{"compound": "ordered Ga0.125Al0.875N", "space_group": "Cm", "system": "B substituting for Al, an ordered alloy, on the 4b site with 4 N neighbours at a mean 1.89 Å", "method": "HSE06 hybrid DFT", "remark": "a charge may not be stable; the host's gap may be too narrow", "transition level above valence band (+2/0) [eV]": 0.04, "transition level below conduction band (+2/0) [eV]": 5.19}